First-principles data

compound, space group, case, method, remark, result, experiment
cubic Si7C, "P-43m, #215", -1.6% biaxial strain in the (111) plane, Tersoff (force field), -, strain energy Es 6.858 meV per atom; ⟨σ∥⟩ (tension positive) -4.102 GPa, -
orthorhombic InB2As3, "Cmc21, #36", at 16 GPa, MACE-MPA-0 (machine-learned potential), -, volume per atom 16 A^3/atom, -
orthorhombic Cd2SrS3, "Cmmm, #65", -, revPBE, -, average DOS within approximately ±0.2 eV of the Fermi level 0.114 states/eV per atom, -
monoclinic Cd4SSeTe2, "Pm, #6", -, DFT (LDA), doubtful: it includes the strain energy of another functional's geometry, ΔHf -0.3 eV atom⁻¹, -
orthorhombic AlGaInP3, "Imm2, #44", -, DFT-PBEsol, -, bulk modulus B0 79 GPa, -
monoclinic Al4P2AsSb, "Cm, #8", -, DFT-PBE, -, calculated Eg 0.9 eV, -
bcc Fe, -, started as bcc, DFT (LDA), -, average DOS within approximately ±0.2 eV of the Fermi level 0.975 states/eV per atom; mean carrier speed at the Fermi energy 3.970 10⁵ m/s; spin polarization near the Fermi level 44.96 %; maximum site-projected spin moment 2.196 μ_B, "ordered moment = 2.18 μB (for Fe, spin moment, 3d plus 4s, neutron diffraction)"
VPt2Si3, Pmc21, +3% biaxial strain in the (001) plane, DFT-r2SCAN, -, largest Si–ligand distance in the first coordination shell 3.074 Å; strain perpendicular to the (001) plane -1.766 %, -
tetragonal NiPtZr2, "P4/mmm, #123", -, revPBE, doubtful: it includes the strain energy of another functional's geometry, ΔHf -0.6 eV atom⁻¹, -
tetragonal GeHf2N4, "I-42d, #122", -, PET-MAD-S 1.6 (machine-learned potential), without LO-TO splitting, top zone-centre optical mode 813 cm-1, -
w-BN, -, -1.6% uniaxial strain along [11-20], DFT-PBE, -, lowest optical phonon frequency at Γ (imaginary shown as negative) 472.2 cm-1; average ε∞ 4.608, unstrained BN (phase not stated): electronic permittivity = 4.5
trigonal Zn2STe, "P3m1, #156", at 1 GPa, TASK, -, calculated smallest direct gap 1.581 eV, -
Na3InF6, Fm-3m, -, DFT-r2SCAN, doubtful, hole effective mass mh* harmonically averaged over directions 2.847 m_0, -
rock salt TiN, "Fm-3m, #225", -, DFT-PBE, -, average DOS within approximately ±0.2 eV of the Fermi level 0.427 states/eV per atom; mean carrier speed at the Fermi energy 6.995 10⁵ m/s, -
ZnO, F-43m, +2% biaxial strain in the (111) plane, DFT-r2SCAN, -, calculated smallest direct gap 1.038 eV, "unstrained ZnO (zinc blende, F-43m): band gap = 3.27 eV"
β-Sn3N4, "P63/m, #176", -2% uniaxial strain along [0001], DFT-PBEsol, -, average strain perpendicular to the loading direction 0.551 %, -